Simulation summary

the study of a defect (r²SCAN, against HSE06's band edges) run on delafossite CuAlO2 (space group R-3m), interstitial Ag finished: defect formation energy (DFE) with EF at the center of the band gap, under defect-favoring growth conditions = 4.28 eV, interstitial formation energy at mid-gap (elemental reference) = 4.28 eV
r2SCAN meta-GGA run on tetragonal Ca16Al24Cr3WO64 (space group I-4, tetragonal) finished: formation energy = -3.14 eV per atom
DFT (PBEsol) run on hexagonal W2N (space group P6_3/mmc, hexagonal) finished: volume = 12.0 A^3/atom
HSEsol run on chalcopyrite CdSiSb2 finished: volume = 29.3 A^3/atom
r²SCAN's harmonic phonons, and in part a learned potential's expansion of a structure that it relaxed and DFT didn't run on zinc-blende BP finished: zero-point renormalisation (ZPR) of the bandgap using r2SCAN phonons = -97 meV, band-gap shift ΔEg at 300 K from the static-lattice value, using r2SCAN phonons = -114 meV, rate of band-gap change with temperature around 300 K, using r2SCAN lattice dynamics = -0.125 meV/K
r2SCAN meta-GGA run on trigonal Cd5ZnO6 (space group P31m, trigonal) finished: volume = 15.4 A^3/atom
r²SCAN+U+rVV10 run on monoclinic AlMoO3 (space group P2_1/m, monoclinic) finished: mass per unit volume = 4.82 g/cc, decomposition energy (negative if stable) = 108 meV/atom
r2SCAN meta-GGA run on tetragonal Fe3Rh4Si (space group I4/mmm, tetragonal) finished: modulus of rigidity = 88 GPa, E-modulus = 233 GPa
r²SCAN+rVV10 run on Ge2As2Se5 (space group P-3m1), (0001) surface finished: semi-local DFT electron affinity (EA) = 4.50 eV, VBM depth below vacuum (semi-local functional) = 5.02 eV
r²SCAN+rVV10 run on cubic NaPb31Se32 (space group Pm-3m, cubic) finished: mass per unit volume = 8.11 g/cc, decomposition energy (negative if stable) = 1 meV/atom, E_coh per atom = 3.55 eV per atom, density of states at the Fermi level = 0.14 per eV per atom
HSE06 hybrid DFT run on cubic MgHg3S4 (space group P-43m, cubic) finished: formation energy = -0.57 eV per atom
r2SCAN meta-GGA run on Pb2MgO3 (space group Pnma) finished: formation energy = -1.74 eV per atom
r²SCAN+rVV10 run on tetragonal Li2CaTiO4 (space group I-42m, tetragonal) finished: calculated bandgap energy = 4.94 eV
r2SCAN meta-GGA run on Ti4O5 (space group I4/m) finished: formation energy = -2.97 eV per atom
r2SCAN meta-GGA run on monoclinic Tl7S5 (101) surface (space group C2/m, monoclinic) finished: specific surface energy = 0.10 J/m^2
r²SCAN+rVV10 run on K3Bi2 (space group C2/c) finished: bulk modulus B = 15 GPa
DFT (PBEsol) run on tetragonal Sr2V5O9 (space group P4/mmm, tetragonal) finished: mass per unit volume = 5.63 g/cc, decomposition energy (negative if stable) = -28 meV/atom, density of states at the Fermi level = 0.28 per eV per atom
B3LYP run on Ca7Zn24GeO32 (space group P1) finished: magnetic moment per atom = 0.00 μB/atom
r2SCAN meta-GGA run on NaSCN (space group Pnma) finished: formation energy = -0.45 eV per atom; vs lab value: formation enthalpy -39.94 kcal/mol (298 K)
r2SCAN meta-GGA run on cubic Dy2Rh6B (111) surface (space group Fm-3m, cubic) finished: specific surface energy = 2.06 J/m^2
r2SCAN meta-GGA run on orthorhombic ZrTaN3 (space group Pnma, orthorhombic) finished: formation energy = -1.47 eV per atom
r²SCAN+U run on Sr2CoTaO6 (space group Fm-3m) finished: formation energy = -2.87 eV per atom
DFT (PBEsol) run on cubic ScNi (221) surface (space group Pm-3m, cubic), no spin finished: workfunction = 3.40 eV
r2SCAN meta-GGA run on monoclinic Zr5NbC5 (space group C2/m, monoclinic), Li_i finished: binding energy of an extra lithium atom to the host lattice = -3.29 eV, insertion voltage V_ins (one Li atom added) = -3.29 V, effective volume of one added lithium atom = 7.7 Å³, net cell magnetic moment change ΔM for one added Li atom = 0.00 μ_B
DFT-LDA run on Y6C2N (space group C2/m) finished: bulk modulus B = 73 GPa
r2SCAN meta-GGA run on monoclinic Ba2SrMoO6 (space group P2_1/c, monoclinic) finished: bulk modulus B = 111 GPa
r²SCAN+rVV10 run on hexagonal Zn2InGaO5 (space group P6_3/mmc, hexagonal) finished: volume = 11.6 A^3/atom
G₀W₀@r²SCAN, with the vacuum from r²SCAN run on cubic Sr4Bi6O19 (110) surface (space group I23, cubic) (remark: a learned potential puts a cut that couldn't be used 0.17 J/m² lower) finished: IP (G0W0) = 7.19 eV, EA (G0W0) = 5.14 eV
r2SCAN meta-GGA run on Ti2SiC MAX phase, dilute S impurity finished: ΔH_sol(S on C site) = -0.73 eV, E_sol(S_C) at the solubility limit = 1.92 eV, change in supercell volume on replacing one carbon atom with sulfur = 9.0 Å³
QSGW run on wolframite InNbO4 finished: calculated bandgap energy = 6.21 eV
r2SCAN meta-GGA run on tetragonal BiCo2O6 (space group P4_2/mnm, tetragonal) finished: maximum on-site magnetic moment = 1.22 μ_B, volume magnetization μ0M = 0.35 T, modulus of the electron spin polarization P(EF) = 6 %, energy gain of the FM state over the most stable alternative spin configuration = 28 meV per magnetic atom
r²SCANh run on monoclinic MgZn15Si8O32 (space group C2, monoclinic) finished: magnetic moment per atom = 0.00 μB/atom